First-principles data

formula; symmetry; method; anisotropy constant K in r2SCAN [MJ/m³]; anisotropy energy per magnetic atom in r2SCAN [meV]; orbital moment of the most magnetic atom in r2SCAN [μB]
manganese technetium bromide (MnTcBr6); No. 149; r2SCAN with spin-orbit coupling in second variation; 0.20; 0.150; 0.009
HfMnSb2; P-3m1; r2SCAN with spin-orbit coupling in second variation; -3.44; -2.009; 0.041
tungsten manganese boride (WMn2B2); No. 136; r2SCAN with spin-orbit coupling in second variation; -3.99; -0.618; 0.031
potassium manganese molybdenum fluoride (KMnMoF6); No. 47; r2SCAN with spin-orbit coupling in second variation; 0.75; 0.339; -0.001